[GGA-PBEsol] rock-salt ZrN, dilute Pt dopant: ΔH_sol(Pt) = 2.53 eV, platinum solution energy E_sol at saturation = 4.15 eV, volume change per Pt solute atom = 17.0 Å3